Simulation summary

r²SCAN+rVV10 gives a top Hf atom (originally bonded to 4 O and 3 Cl) carrying 4 acac (the surface has 4 Cl fewer) on m-HfO2(-111) chlorinated to 9.2 Cl per nm² (1.31 nm² surface cell) (remark: a state may be metastable; crowded by its periodic images; includes the strain of a crowded layer) a Bader partial charge on the hafnium atom of 2.79 e, a total Bader charge on the ligands of -2.69 e, a Hf atom outward displacement of 5.40 angstrom and a remaining surface coordination of the Hf atom, ligands excluded of 0.0.